According to HSE06 on r2SCAN geometries, an O atom (bonded to 1 Ga and 2 Zn; 2.54 Å from the defect) at interstitial H (charge -1; as H on metal; nearest metals Zn at 1.6 Å, Zn at 1.7 Å, Zn at 2.8 Å, Zn at 3.1 Å and Zn at 3.2 Å) in a-GaZnO (Ga:Zn = 1:5) (remark: such values missed their lab check; a learned potential made the glass; usually not the lowest form at this charge; includes a lasting rearrangement of the glass; the sign means little, as η is near 1) has a quadrupole coupling C_Q of ¹⁷O of -4.33 MHz.
According to binary-encounter-Bethe (BEB) theory on G0W0 levels//ωB97X-D3(BJ), gaseous SiEt2Cl2 (name: dichlorodiethylsilane) (remark: not checked against measurements) has an electron energy at the peak of the ionization cross section of 70 eV.
According to r2SCAN+rVV10, pentakis(dimethylamino)tantalum on bare titanium (0001) (coverage 0.84 per nm², intact) (remark: partly dissociated, with a bond stretched by over 18%; may include a change of the slab's magnetic state; the slab's magnetism is unchecked; the slab's magnetism is probably much exaggerated; at best metastable, as a reacted form is lower in r2SCAN+rVV10) has a largest change in C-N bond length on adsorption of 0.027 Å.
According to HSE06-D3(BJ)//r2SCAN+rVV10 with a ωB97M-V cluster correction, the etch step (*GeH)(*Si)2SiH + Cl2(g) → (*Si)2SiHCl + *GeHCl (Cl2 breaking the Si-Ge dimer bond) on Si0.5Ge0.5(100)-(2×1), with one H on each dimer atom (at the Si that starts bonded to H at 1.49, Si at 2.35, Si at 2.36 and Ge at 2.46 Å, whose 2.46 Å bond breaks, 1.22 nm² cell) (remark: r2SCAN+rVV10 missed its lab check on barriers; a lower path may exist; for an etchant aimed at that atom, though a free one may go elsewhere; one random arrangement of the alloy) has an activation barrier (from the adsorbed state) of 0.87 eV, a transition-state energy (relative to the separated reactants) of 0.69 eV and an overall barrier (largest rise from any state to a later one) of 0.87 eV.
According to RPBE, InN (space group P63mc) (wurtzite structure, in tension along [2-1-10], other stresses relaxed) (remark: the same calculation in r2SCAN missed its lab check) has an ideal tensile strength (first peak of the true stress) of 18.9 GPa.
According to HSE, a pair made of a Te-site vacancy and a Te-site vacancy (VTe–VTe) in CdTe (in its lowest form at each charge) (remark: not checked against measurements) has a change in formation energy at a hydrostatic volume change of -1.5% (charge 0) of -137 meV, a change in formation energy at a hydrostatic volume change of +1.5% (charge 0) of 95 meV, a change in formation energy at -2% biaxial strain in the (001) plane in the most favourable orientation (charge 0) of -227 meV, a change in formation energy at +2% biaxial strain in the (001) plane in the most favourable orientation (charge 0) of 31 meV, a change in formation energy at -1% strain under uniaxial stress along [110] in the most favourable orientation (charge 0) of -76 meV and a change in formation energy at +1% strain under uniaxial stress along [110] in the most favourable orientation (charge 0) of 3 meV.
According to harmonic transition-state theory on r2SCAN+rVV10//rev-vdW-DF2, Si3H8* → SiH3SiH2* + SiH3* on Cl-precovered, Si-terminated NbSi2(10-12) (9.1 Cl/nm²) (1.53 nm² cell) (remark: the same calculation in rev-vdW-DF2 missed its lab check on clean surfaces' barriers; the surface itself rearranges; an adsorbed state may be short-lived; it may split as it lands; the layer has a lower arrangement that the search missed; the layer rearranges into a higher form than its reference, and a lower one may exist; the search may have missed a lower arrangement of the layer; may include a further rebuilding of the surface; getting through the layer probably has a higher barrier; only an estimate, as no saddle converged) has a log10 of the forward rate constant in s⁻¹ (200 °C) of -7.6, a log10 of the forward rate constant in s⁻¹ (300 °C) of -4.6 and a log10 of the forward rate constant in s⁻¹ (400 °C) of -2.5.
According to LAK with a full core hole on r2SCAN geometries, an O atom (neighbours Ga at 1.84 Å (which has 4 O), Ga at 1.89 Å (5 O), Ga at 2.11 Å (5 O)) in amorphous In-Ga oxide (In:Ga = 1:2) (defect-free, quenched sample 7, 1 eV broadening, energy scale calibrated to ZnO's measured peak) (remark: not checked against measurements; a learned potential made the glass) has a peak cross-section of the O K-edge absorption (1st of 3 peaks) of 1.12 Mb, a peak cross-section of the O K-edge absorption (2nd of 3 peaks) of 0.96 Mb and a peak cross-section of the O K-edge absorption (3rd of 3 peaks) of 0.36 Mb.
According to r²SCAN, an unsupported Ø 0.58 nm nanowire with [111] axial orientation, made of cubic ScAl (space group Pm-3m, no. 221) (8 atoms per repeat, as Al4Sc4) (remark: this method missed its lab check on elements' work functions; partly reconstructed from the ideal cut; magnetic here, unlike the bulk, perhaps spuriously) has a work function of 3.04 eV.
According to r²SCAN, an In atom (bonded to 5 O; 3.67 Å from the defect) at an O vacancy holding one H (charge +1; as H on metal; the missing O was bonded to 2 In and 1 Ga; nearest metals Ga at 1.7 Å, In at 2.2 Å, In at 2.3 Å, In at 3.6 Å and In at 3.7 Å) in a-InGaO (In:Ga = 1:1) (remark: such values missed their lab check, which had only other elements; a learned potential made the glass) has a quadrupole coupling C_Q of ¹¹⁵In of -187 MHz and a field-gradient asymmetry η of 0.81.
At the r2SCAN on r2SCAN+rVV10 geometries level, a C atom (bonded to 3 H and N; one of 8 alike) of intact adsorbed Hf(NMe2)4 on F/a-HfO2 at 6.7 F atoms nm⁻² (coverage 0.84 per nm²) (remark: one small patch, and a learned potential made the glass; the surface is metastable, as it has a lower form) shows a Bader charge of C (ground state) of 0.41 e, a Bader charge of C (with the core hole, counting its charge) of -0.73 e, an adsorbate's gain of Bader electrons with the core hole (which overstates the charge transfer) of 0.11 and a range of the initial-state C 1s shifts over the like atoms (highest less lowest) of 0.57 eV.
At the r²SCAN level, Al substituting for Si at the coincidence interface of C54 TiSi2(001) with bcc Ta(110) (one solute atom per 1.18 nm², matched at 6:15 surface cells, rotated by 10.7°, Ta strained by 1.6% and 0.2%, with a the shortest axis and c the longest) (remark: not checked against measurements; an idealized interface, with no sites tried inside the Ta) shows a segregation energy from a substitutional site in bulk TiSi2 (negative if bound) (most stable site) of -0.68 eV.
At the DD-PBE0 on HSE06 geometries level, Ir substituting for Si (IrSi) in alpha-quartz SiO2 (charge -1, spin 1, about C2 symmetry, nucleus: Ir with 4 O at 1.94 to 1.95 Å, part of the defect and with the most spin) shows a net spin on the atom (in its Voronoi cell) of 1.500 electrons.
At the rev-vdW-DF2 level, an ordered monolayer of the aminosilane C14H16F17NSi (O-H* + R-SiMe2(NMe2) → O-SiMe2R* + HNMe2, R = 1H,1H,2H,2H-perfluorodecyl) on hydroxylated alpha-Al2O3(1-102), 4.1 terminal OH nm⁻² and 4.1 bridging OH nm⁻² (remark: not checked against measurements; a small difference, which magnifies errors) shows a reaction energy per added molecule (on going from 2.05 to 2.74 per nm², negative if favourable) of -0.9 eV.
According to ωB97X-D3(BJ), an intermediate of the gas-phase insertion RhCl(CO)2 + GeH2 → Rh(GeH2Cl)(CO)2 (singlet, with both the old and the new bonds, off the path) has a Rh-Cl distance (bond that the reaction breaks) of 2.37 Å, a Rh-Cl Mayer bond order (bond that the reaction breaks) of 0.48, a Rh-Ge distance (bond that the reaction forms) of 2.82 Å, a Rh-Ge Mayer bond order (bond that the reaction forms) of 0.28, a Ge-Cl distance (bond that the reaction forms) of 2.35 Å and a Ge-Cl Mayer bond order (bond that the reaction forms) of 0.63.
At the HSE level, Al on Si's site next to Cl on C's site in 4H-SiC (space group P63mc) (4H polytype, charge +1, spin 1/2, on the hexagonal site of C and the hexagonal site of Si, about Cs symmetry, nucleus: Si with 4 C at 1.89 to 1.91 Å and 1 Si at 2.64 Å, 2.64 Å from the atom with the most spin) shows a net spin on the atom (in its Voronoi cell) of 0.053 electrons, a net p spin on the atom (in its PAW sphere) of 0.001 electrons and a net d spin on the atom (in its PAW sphere) of 0.014 electrons.
At the HSE06 ΔSCF on r2SCAN geometries level, the metal atom (of those within 4 Å) whose 1s level changes most at an O vacancy (charge +2) in InGaZnO4 quenched into the amorphous state at 270 K ps⁻¹ (remark: not checked against measurements; a learned potential made the glass; some sites aren't minima in HSE06; some sites include a lasting rearrangement of the glass) shows a scatter (1σ) of the core-level In 3d binding-energy shift (over 14 sites where that is In) of 0.29 eV.
According to HSE06-D3(BJ)//r2SCAN+rVV10, the etch step *NH + HI(g) → I (on 1 Ga) + *NH-H (HI splitting its H-I bond) on GaN(10-10) surface with one OH on every surface Ga atom and one H on every surface N atom (0.99 nm² cell) has a computed gap of the thin slab with its surface states (before the step) of 3.84 eV, a highest occupied level of the slab (before the step, relative to vacuum) of -7.14 eV, a lowest unoccupied level of the slab (before the step, relative to vacuum) of -3.30 eV, a computed gap of the thin slab with its surface states (after the step, with any gaseous product gone) of 3.49 eV, a highest occupied level of the slab (after the step, with any gaseous product gone, relative to vacuum) of -7.20 eV and a lowest unoccupied level of the slab (after the step, with any gaseous product gone, relative to vacuum) of -3.71 eV.
At the rev-vdW-DF2 level, Si on Se's site in free-standing monolayer GaSe (remark: such values missed their lab check) shows a transition level above valence band (+2/+1) of -1.01 eV, a transition level below conduction band (+2/+1) of 2.87 eV, a transition level relative to the vacuum level (+2/+1) of -7.03 eV, a transition level above valence band (+1/0) of -0.19 eV, a transition level below conduction band (+1/0) of 2.05 eV and a transition level relative to the vacuum level (+1/0) of -6.21 eV.
At the r2SCAN on HSE06 geometries level, Al on Si's site next to Al on Si's site in Si2N2O (space group Cmc21) (charge +1, spin 3/2, about C1 symmetry, nucleus: N with 1 Si at 1.74 Å and 2 Al at 1.86 to 1.88 Å, with the most spin) (remark: in a test radical the isotropic part was over 25% off the all-electron value) shows an isotropic ¹⁴N hyperfine coupling a of 15.8 MHz and an axial ¹⁴N hyperfine coupling b (A∥ = a + 2b) of 11.9 MHz.
At the rev-vdW-DF2//r2SCAN+rVV10 level, the reaction NH* → N* + H* (decomposition of an adsorbed fragment; the group's H moves to a surface Ge atom that is bonded to its site) bridging neighbouring atoms of two dimers in one row (Ge and Ge) on clean Ge(001)-(2×1) apart from the reaction site (2.56 nm² cell) (remark: not checked against measurements; the surface rearranged as it relaxed) shows a reaction energy of 1.04 eV.
At the rev-vdW-DF2 level, N/Mo(110) (EtCp precoverage 2.3 nm⁻²) (1.75 nm² cell) shows a net Bader charge on the adsorbate of -1.23 e, a work function change on adsorption of 0.13 eV and a highest harmonic wavenumber of the adsorbate of 563 cm-1.
According to HSE06 on r2SCAN geometries, an excess Ni atom in non-crystalline Zr2Al2O7 (charge 0, mean over cells' lowest sites) (remark: not checked against measurements; a learned potential made the glass; charge or spin leaves the guest in some cells; an electronic state is unsure) has a solution energy (against a free Ni atom) of -1.46 eV.
At the ωB97M-V//ωB97X-D3(BJ) level, the gas-phase oxidative addition Ru(Me-amd)2(CO) + Si2H6 → Ru(Me-amd)2(SiH3)2(CO) (Me-amd: N,N'-dimethylacetamidinate) shows a Eckart tunneling factor at the highest transition state (100 °C) of 1, a Eckart tunneling factor at the highest transition state (200 °C) of 1, a Eckart tunneling factor at the highest transition state (300 °C) of 1 and a Eckart tunneling factor at the highest transition state (400 °C) of 1.